First-principles data

HSE06 on r2SCAN geometries run on amorphous InGaZnO4 (a-InGaZnO4), O atom (bonded to 3 Ga; 3.51 Å from the defect) at interstitial H (charge +1; as a hydroxyl; nearest metals Zn at 2.3 Å, Ga at 2.5 Å, Zn at 2.6 Å, Ga at 2.7 Å and Zn at 3.4 Å) (remark: such values missed their lab check; a learned potential made the glass) finished: ¹⁷O NMR quadrupolar coupling parameter C_Q = 4.14 MHz
r²SCAN run on amorphous In-Zn oxide (In:Zn = 1:1), O atom (bonded to 1 In and 3 Zn at 1.89 to 2.26 Å), defect-free, quenched sample 4 (remark: such values missed their lab check; a learned potential made the glass) finished: ¹⁷O NMR quadrupolar coupling parameter C_Q = -2.23 MHz, asymmetry parameter of the nuclear quadrupole interaction = 0.87